DFT results

Ba2Cr3As2O2 [I4/mmm] was studied in r²SCAN, where its volumetric mass density equals 5.90 g cm⁻³, its E_coh equals 4.39 eV per atom and its DOS at E_F equals 0.40 per eV per atom. LuO(OH) [Pnma] was studied in r2SCAN+D4, where its volume per atom equals 10.1 Å3/atom. Within r2SCAN+rVV10, tetragonal Li2KBr3 [P-4m2] is found to have a ΔE_f of -1.79 eV per atom. Within r2SCAN+U, monoclinic Mn2NiF6 [C2/c] is found to have a max. atomic moment of 4.18 μ_B, a magnetization of 0.00 T and an energy of the lowest non-ferromagnetic order relative to the ferromagnetic state of -18 meV per magnetic atom. Within r²SCAN, Sr3GeO [Pnma] is found to have a net magnetic moment μ of 0.00 μ_B/atom. Within r²SCAN, Cs2KAgF6 [Fm-3m] is found to have a max. atomic moment of 0.96 μ_B, a magnetization of 0.00 T and an energy of the lowest non-ferromagnetic order relative to the ferromagnetic state of -3 meV per magnetic atom. rhombohedral Al3CuNi4 [R-3m] was studied in r²SCAN, where its net magnetic moment μ equals 0.00 μ_B/atom. Within r²SCAN, tetragonal Co2Hf2SbAs [P-4m2] is found to have a volume per atom of 17.2 Å3/atom.